Simulation summary

r2SCAN predicts that Y₁₀Tl₄C₃ (space group I4/mmm) (remark: the magnetic order is undecided) has a net magnetic moment μ of 0.08 μB per atom.
r2SCAN predicts that Zr₂Fe₃Si (space group Cmcm) has a net magnetic moment μ of 0.00 μB per atom.
r2SCAN+rVV10 gives Bi₅S₇ (space group C2/m) a net magnetic moment μ of 0.00 μB per atom.
r2SCAN gives MgIr2Si (space group Fm-3m) a net magnetic moment μ of 0.00 μB per atom.
r2SCAN predicts that Rb₂InGe₄As₇ (space group Amm2) (remark: the magnetic order is undecided) has a net magnetic moment μ of 0.03 μB per atom.
r2SCAN+D4 gives AuSb4Te7 (space group P-3m1) a net magnetic moment μ of 0.00 μB per atom.
r2SCAN+rVV10 gives PbDy4Te3 (space group Cmmm) (remark: 4f moments left out) a net magnetic moment μ of 0.00 μB per atom.
r2SCAN gives Ba₇ZnTa₃₂O₈₈ (space group P312) a net magnetic moment μ of 0.00 μB per atom.
r2SCAN+rVV10 predicts that Ba4P2O (space group Cmce) has a net magnetic moment μ of 0.00 μB per atom.
r2SCAN gives Ba₂Zn₃Ge₅ (space group P4̄m2) a net magnetic moment μ of 0.00 μB per atom.
r2SCAN gives YNiGa4 (space group Cmcm) a net magnetic moment μ of 0.00 μB per atom.
r2SCANh gives Cu₁₆Al₁₅SbSe₁₆S₁₆ (space group C2) a net magnetic moment μ of 0.00 μB per atom.